Computed values

a bilayer of PtSSe (Se-Pt-S from the bottom) on GaS in AbbA AcB stacking, sites lettered from the bottom, anions in capitals, strained to a common lattice by r²SCAN+rVV10 (remark: not checked against measurements) → relative stacking energy (AbbA BaC set to zero) 66.73 meV per unit cell, vertical separation between the closest atomic planes of neighboring layers 3.847 angstrom, out-of-plane potential difference (top minus bottom, in vacuum) -782.1 mV